{"formula": "trigonal Re5Os3Pd4", "sg": "P3m1", "xc": "r2SCAN meta-GGA", "magnetic moment per atom [μB per atom]": 0.00}
{"formula": "tetragonal BaFe2P2", "sg": "I4/mmm", "xc": "r2SCAN meta-GGA", "magnetic moment per atom [μB per atom]": 0.00}